r²SCAN ΔSCF on r²SCAN+rVV10 geometries gives an S atom (bonded to 4 W of the surface) of reacted SF4 (split into S (on W) and 4 × F (on W)) on clean W(110) surface (coverage 0.88 per nm²) (remark: not checked against measurements; other products may be lower) a XPS chemical shift of S 2p3/2 vs. S bonded to 4 F in SF4(g) (adsorbate-free surface work function added) of -10.59 eV, a S 2p3/2 binding-energy shift excluding final-state relaxation, with the pre-adsorption surface work function added (reference: S bonded to 4 F in gas-phase SF4) of -6.00 eV and a final-state (FS) term of the S 2p3/2 CLS (ref. S bound to 4 F in SF4 gas, adsorbate-free surface WF added) of -4.59 eV.
r²SCAN ΔSCF on r²SCAN+rVV10 geometries gives an S atom (in CH3O3S, which has no bond to the surface; bonded to 3 O and C) of reacted MeSO3H (split into CH3O3S (with no bond to the surface) and H (on N)) on TiN(111), with a full layer of NH in the places of the next N (coverage 1.08 per nm²) (remark: not checked against measurements; an idealized termination; other products may be lower; the hole is probably overscreened in this small cell) a core-level S 2p3/2 binding-energy shift (relative to S bonded to 3 O and C in gaseous MeSO3H, after adding the adsorbate-free surface's work function) of -4.44 eV and a final-state (screening) part of the S 2p3/2 shift (relative to S bonded to 3 O and C in gaseous MeSO3H, after adding the adsorbate-free surface's work function) of -1.58 eV.
PBEsol ΔSCF on r²SCAN+rVV10 geometries predicts that an S atom (bonded to 2 O, and to Mo of the surface) of intact adsorbed SO2 on clean Mo(110) surface (coverage 0.89 per nm²) (remark: not checked against measurements; at best metastable, as a reacted form is lower) has a XPS chemical shift of S 2p3/2 vs. S bonded to 2 O in SO2(g) (adsorbate-free surface work function added) of -5.58 eV.
r²SCAN ΔSCF on r²SCAN+rVV10 geometries predicts that an S atom (in CH3O3S; bonded to 3 O and C; accepting an H bond from O) of the adsorbed product of the step OH* + MeSO3H → O3SMe* + H2O on hydroxylated β-Ga2O3(010), with 5.8 terminal OH and 5.8 bridging OH per nm² (coverage 0.73 per nm²) (remark: not checked against measurements; the product may have lower forms) has a S 2p3/2 core-electron binding energy shift (ΔCEBE) from S attached to 3 O and one C in gaseous MsOH of -1.42 eV, an initial-state part of the S 2p3/2 shift (relative to S bonded to 3 O and C in gaseous MeSO3H) of -0.10 eV and a final-state (screening) part of the S 2p3/2 shift (relative to S bonded to 3 O and C in gaseous MeSO3H) of -1.32 eV.
PBEsol ΔSCF on r²SCAN+rVV10 geometries predicts that an S atom (bonded to H and C, and to Ta of the surface) of intact adsorbed EtSH on amorphous Ta2O5 with 4.7 OH per nm² (coverage 0.79 per nm²) (remark: not checked against measurements; one small patch, and a learned potential made the glass; the surface is metastable, as it has a lower form) has a S 2p3/2 core-level shift (CLS) referenced to S bonded to H and C in gas-phase C2H5SH of -0.73 eV.
HSE06 ΔSCF on r²SCAN+rVV10 geometries gives an S atom (in ClOS; bonded to O and Cl, and to O of the surface) of reacted SOCl2 (split into ClOS (on Hf and O) and Cl (on Hf)) on bare monoclinic HfO2(-111) (coverage 0.76 per nm²) (remark: not checked against measurements; other products may be lower; less sure, as electrons probably drifted into a level that the hole pulls down) a S 2p3/2 core-level shift relative to S bonded to O and 2 Cl in gas-phase SOCl2 of -1.47 eV.
PBEsol ΔSCF on r²SCAN+rVV10 geometries gives an S atom (bonded to H and C, and to Ga of the surface) of intact adsorbed EtSH on clean GaN(10-10) (coverage 1.01 per nm²) (remark: not checked against measurements; at best metastable, as a reacted form is lower) a S 2p3/2 core-level shift (CLS) referenced to S bonded to H and C in gas-phase C2H5SH of 0.15 eV.
HSE06 ΔSCF on r²SCAN+rVV10 geometries gives an S atom (in ClOS; bonded to O and Cl) of reacted SOCl2 (split into ClOS (on Si) and Cl (on Si)) on H-terminated Si(111) (one H per top-layer Si atom) (coverage 0.87 per nm²) (remark: not checked against measurements; other products may be lower; less sure, as electrons probably drifted into a level that the hole pulls down) a S 2p3/2 core-level shift relative to S bonded to O and 2 Cl in gas-phase SOCl2 of -5.02 eV.
PBEsol ΔSCF on r²SCAN+rVV10 geometries predicts that an S atom (bonded to 4 F, and to 2 Ru of the surface) of intact adsorbed SF4 on (0001) face of ruthenium with 25% of its hcp hollows filled by oxygen in a 2×2 superstructure (coverage 0.99 per nm²) (remark: not checked against measurements; at best metastable, as a reacted form is lower; a bond of the surface opens) has a XPS chemical shift of S 2p3/2 vs. S bonded to 4 F in SF4(g) (adsorbate-free surface work function added) of -5.19 eV.